compound, space group, system, functional, remark, result
V3Sn, Pm-3n, "(111) surface, ending in half a plane of Sn over 3 V", DFT (r2SCAN), -, work function 4.08 eV
SrCu2O4, I41/a, "O vacancy, in equilibrium with the phases into which the crystal would decompose", r2SCAN with HSE06 band edges, further charges may be stable, defect formation energy at mid-gap 0.48 eV
BaPt(PO4)2, C2/m, "(110) surface, ending in O over P, O and 2 O", DFT (r2SCAN), -, perpendicular relaxation of the outermost oxygen atoms away from the slab's central plane -0.04 Å
Cd1 Cu2 Ge1 S2 Se2(0 0 1) slab, "C2, #5", "terminated by a half-occupied layer of Cd over Se, from the bulk band edges", DFT (r2SCAN), -, valence band maximum below the vacuum level 4.89 eV
Ca3AsN, Pnma, "neutral Ca vacancy, site 8d at 0.22 0.02 0.72, Ca-rich", DFT (r2SCAN), -, defect formation enthalpy ΔHf 3.74 eV
Sr2Ti2O5, P4/mmm, "(101) surface, ending in TiO over O", DFT (r2SCAN), -, work function 2.88 eV
Al4 Ge1 O8, "C2/m, #12", "Cr at the Al position (Cr_Al), site 4i at 0.46 0 0.29", hybrid DFT (HSE06), -, (+/2+) CTL above the VBM 0.22 eV; (+/2+) CTL below the CBM 5.73 eV; (0/+) CTL above the VBM 2.38 eV; (0/+) CTL below the CBM 3.57 eV; (−/0) CTL above the VBM 4.28 eV; (−/0) CTL below the CBM 1.66 eV
gallium monoarsenide, -, complex of Zn at the Ga position and S at the As position (Zn_Ga–S_As), DFT (r2SCAN), -, association energy for S_As[+] + Zn_Ga[−] ⇌ (S_As-Zn_Ga)[0] (positive = bound) 0.55 eV